DFT results

| formula | symmetry | system | functional | remark | E$_{form}$ [eV] |
|---|---|---|---|---|---|
| PdPt$_{4}$Fe$_{5}$ | C2/m, No. 12 | Pd$_{Pt}^{0}$ defect (next to 8 Fe and 4 Pt), 30-atom cell, from the pure elements | LDA | doubtful: it includes the strain energy of another functional's geometry | 0.34 |
| Ta2Ru | Cmcm | neutral Ta vacancy (next to 4 Ru and 10 Ta), 36-atom cell, Ru-rich | HSE06 | doubtful: it includes the strain energy of another functional's geometry | 2.10 |
| GaAuZr$_{6}$ | Pm-3, No. 200 | V$_{Ga}^{0}$ defect, 32-atom cell, from the pure elements | r2SCAN | - | 4.30 |
| aluminum niobate (AlNbO$_{4}$) | C2/c, No. 15 | H$_{i}^{0}$ defect, 24-atom cell, from the pure elements | rev-vdW-DF2 | doubtful: it includes the strain energy of another functional's geometry | 1.13 |
| Pt$_{3}$Nb | I4/mmm, No. 139 | B$_{i}^{0}$ defect, 36-atom cell, Pt-rich | PBEsol | - | 1.15 |
| InGa6P2As5 | Cm | neutral As vacancy (site 4 of 5), 42-atom cell, from the pure elements | r2SCAN | doubtful | 3.78 |
| BaPtZn3 | I4mm | neutral Zn vacancy (5-fold site), 25-atom cell, from the pure elements | PET-OMAD-S (machine-learned potential) | - | 0.49 |
| BiAg$_{14}$Au | Amm2, No. 38 | Bi$_{Ag}^{0}$ defect (site 5 of 7), 32-atom cell, from the pure elements | BLYP | doubtful: it includes the strain energy of another functional's geometry | 1.32 |